Computed values

crystal, symmetry, case, method, result
Fe2HoGe2, I4/mmm, -, r²SCAN, Curie temperature T_C neglecting the 4f magnetic moments 1120 K; MFA critical temperature neglecting the 4f magnetic moments 1720 K; Weiss constant θ without 4f-electron moments 1720 K; spin wave (SW) bandwidth W_SW 685 meV
Y2NaSbO6, R3, -, r2SCAN shifted to the HSE06 gap, "E_onset (direct absorption, α = 1/μm) 5.47 eV; calculated onset–gap separation (E_onset − E_gap) 0.31 eV; E_onset (direct absorption, α = 10/μm) 6.01 eV; direct absorption coefficient at 589 nm 0.00 per μm; ideal PCE at 0.5 μm absorber thickness (direct transitions only) 0.0 %"
PdMn2Zr3, P4/mmm, -, r²SCAN, imaginary dielectric function ε_2 (interband only) at 3 eV 10; imaginary dielectric function ε_2 (interband only) at 5 eV 9.2
Cs3SbF8, P63mc, -, r²SCAN, m_e* in the ab plane 1.2 m_e; effective electron mass in the c direction 1.3 m_e
InZn3Pd4Sr2, P-4m2, -, r²SCAN, CIE 1976 lightness 86; color coordinate a* -3; CIELAB b* 13; C*_ab 13
C15H13AgN8O3, P-1, -, r2SCAN+rVV10, occupation n_4d per Ag atom 9.9; centre of gravity of the occupied Ag 4d states with respect to the top of the valence band -1.24 eV; occupation n_2p per C atom 2.8; centre of gravity of the occupied C 2p states with respect to the top of the valence band -5.29 eV; occupation n_2p per O atom 4.5; centre of gravity of the occupied O 2p states with respect to the top of the valence band -3.25 eV
Zr2Te4O11Cl2, P-1, -, r2SCAN+rVV10, mean Bader charge on zirconium atoms 2.76 e; mean Bader charge on tellurium atoms 2.41 e; mean Bader charge on chlorine atoms -0.69 e; mean Bader charge on oxygen atoms -1.26 e
In3ZnBa3, C2/m, -, r²SCAN, occupation n_5p per Ba atom 6.0; normalized first moment of the occupied Ba 5p projected density of states about E_F -14.17 eV; occupation n_3d per Zn atom 10; normalized first moment of the occupied Zn 3d projected density of states about E_F -7.24 eV; occupation n_5s per In atom 1.5; normalized first moment of the occupied In 5s projected density of states about E_F -5.04 eV
Sn3Ti5As, P63/mcm, 119Sn Mössbauer parameters, r²SCAN, δ(Sn) relative to CaSnO3 or SnO2 1.71 mm/s; QS(Sn) 1.09 mm/s; principal EFG component V_zz at the Sn site -11.6 ×10²¹ V/m²; EFG asymmetry parameter η at the Sn site 0.91
SrGe2, P63mc, -, r²SCAN, occupation n_4s per Ge atom 1.5; normalized first moment of the occupied Ge 4s projected density of states about E_F -9.15 eV; occupation n_4p per Ge atom 3.1; normalized first moment of the occupied Ge 4p projected density of states about E_F -3.43 eV
SnIn3Pd4Ba2, P-4m2, -, r²SCAN, imaginary dielectric function ε_2 (interband only) at 0.5 eV 83; imaginary dielectric function ε_2 (interband only) at 0.75 eV 47; imaginary dielectric function ε_2 (interband only) at 1 eV 40; imaginary dielectric function ε_2 (interband only) at 1.25 eV 29; imaginary dielectric function ε_2 (interband only) at 1.5 eV 22; imaginary dielectric function ε_2 (interband only) at 2 eV 10
SnAg, Cmcm, -, r²SCAN, Ag 4d contribution to N(E_F) in states per eV per Ag atom 0.056; Sn 5s contribution to N(E_F) in states per eV per Sn atom 0.091; Sn 5p contribution to N(E_F) in states per eV per Sn atom 0.47
La6OsI10, P-1, -, r2SCAN+rVV10, elastic modulus c45 3.2 GPa; elastic modulus c46 -1.0 GPa; elastic modulus c56 -0.4 GPa
fergusonite NbLaO4, -, -, r²SCAN, elastic modulus c11 171 GPa; elastic modulus c12 49.1 GPa; elastic modulus c13 107 GPa; elastic modulus c22 169 GPa; elastic modulus c23 91.3 GPa; elastic modulus c33 239 GPa
C16H14Cl2Cu2N2O2, P21/c, -, r2SCAN+rVV10, mean Bader charge on nitrogen atoms -1.33 e; mean Bader charge on hydrogen atoms 0.10 e; mean Bader charge on copper atoms 0.80 e; mean Bader charge on carbon atoms 0.21 e; mean Bader charge on oxygen atoms -1.18 e; mean Bader charge on chlorine atoms -0.67 e
In2Rh4MgSc, P4/mmm, -, r²SCAN, EFG asymmetry parameter η at the Rh site 0.43